First-principles data

| Crystal | Symmetry | Case | Method | Remark | Solute-vacancy binding energy (positive if they attract) [eV] |
|---|---|---|---|---|---|
| hexagonal Al1 C1 V2 | P6₃/mmc | Rh diffusion via vacancies, substituting for Al, as a complex with a vacant Al site | r²SCAN | not checked against measurements | -0.06 |
| Ta2AlC | P63/mmc | Os migration by the vacancy mechanism, on Al's site, paired with a vacancy of Al | r²SCAN | not checked against measurements; the host rearranges differently round the pair and the lone vacancy | 0.12 |
| cubic C1 Hf1 | Fm3̄m | Sn diffusion via vacancies, substituting for Hf, as a complex with a vacant Hf site | RPBE on r2SCAN geometries | not checked against measurements; a lower resting form isn't counted | 1.40 |
| tetragonal Al2 Cu1 | I4/mcm | La diffusion via vacancies, substituting for Al, as a complex with a vacant Al site | RPBE on r2SCAN geometries | not checked against measurements | 1.54 |